First-principles data

## Li2IrI5Br (Cm)
HSE06+D3(BJ) results
remark: doubtful: the cells may be in different spin or electronic states, so their differences needn't come from the stated change
DOS within ~0.4 eV of E_F: 0.354 states/eV per atom
formation energy referenced to the P-31m phases of Li2IrBr6 and Li2IrI6: -1.250 meV atom⁻¹

## U3Fe2NiAl3 (P-62m)
r2SCAN results
remark: doubtful
DOS within ~0.4 eV of E_F: 1.128 states/eV per atom
spin polarization ratio near the Fermi energy: 49.79 %
maximum site-projected spin moment: 2.072 μ_B

## SrAu2In (R-3m), zinc substituting for indium, 1 in 8
PBEsol results
DOS within ~0.4 eV of E_F: 0.454 states/eV per atom

## Ti2AlN (P63/mmc), lead substituting for titanium, 2.78% Pb
PBEsol results
DOS within ~0.4 eV of E_F: 0.436 states/eV per atom

## Rh2NiGa3 (P4/mmm), Zn substituting for Ga (14-fold site), 1 in 12
r²SCAN+rVV10 results
DOS within ~0.4 eV of E_F: 0.392 states/eV per atom

## Mg7Ga4 (P-6m2), lead substituting for gallium (11-fold site), 1 in 12
LDA results
DOS within ~0.4 eV of E_F: 0.326 states/eV per atom

## Ti6CN2 (P42/mnm), arsenic substituting for nitrogen, 1 in 8
r2SCAN results
DOS within ~0.4 eV of E_F: 0.516 states/eV per atom

## Ca2Rh3Zn (R-3m), neutral rhodium-on-zinc antisite defect, 24-atom cell
r²SCAN+D3(BJ)-ATM results
DOS within ~0.4 eV of E_F: 0.682 states/eV per atom

## ordered Ta0.5Nb0.5CoCu (Cm), neutral copper vacancy defect (next to 1 Co and 5 Cu), 36-atom cell
HSE06 results
DOS within ~0.4 eV of E_F: 0.743 states/eV per atom

## Hf5Ge3 (P63/mcm)
optB88-vdW results
DOS within ~0.4 eV of E_F: 0.506 states/eV per atom

## Mo4RuPt2Ni (Amm2)
PBEsol results
DOS within ~0.4 eV of E_F: 0.952 states/eV per atom

## HfZr4MoN6 (Pm), neutral molybdenum-on-zirconium antisite defect (site 2 of 4), 24-atom cell
PBEsol results
DOS within ~0.4 eV of E_F: 0.430 states/eV per atom

## TiV5Pt2 (P-4m2)
PBEsol results
DOS within ~0.4 eV of E_F: 1.097 states/eV per atom
isotropic shear modulus μ (Hill approximation): 108.3 GPa
Young's modulus (Voigt–Reuss–Hill average): 280.6 GPa
frequency of the highest optical mode at Γ in the computed cell: 357.0 1/cm
formation energy referenced to the Pm-3n phases of Ti3Pt and V3Pt: -9.126 meV atom⁻¹
ν_H: 0.295

## GeSiC (P-3m1), neutral silicon-on-carbon antisite defect, 24-atom cell
MN12-L results
DOS within ~0.4 eV of E_F: 0.082 states/eV per atom

## ordered Sn0.25Ge0.3125Si0.4375 (Cm), phosphorus substituting for silicon (site 1 of 7), 1 in 14
HSE06 results
DOS within ~0.4 eV of E_F: 0.149 states/eV per atom

## IrSn (P-3m1), erbium substituting for iridium, 1 in 18
PBEsol results
DOS within ~0.4 eV of E_F: 0.559 states/eV per atom
spin polarization ratio near the Fermi energy: -21.45 %
M_tot per cell: 2.507 μ_B
maximum site-projected spin moment: 2.530 μ_B